DFT results

At the PBEsol ΔSCF on r2SCAN+rVV10 geometries level, a surface Ru atom (bonded to 6 Al and 4 Ru, and to 3 C of the adsorbate; 0.1 Å above the adsorbate-free surface's top heavy atom) beside reacted hexafluorobutadiene (split into 3 × F (on Al and Ru) and C4F3 (on Al and Ru)) on clean (110)-oriented RuAl surface (coverage 1.00 per nm²) (remark: its lab check passed, but had no case like this; other products may be lower) shows a core-level Ru 3d5/2 binding-energy shift (relative to the substrate's own line) of 0.81 eV.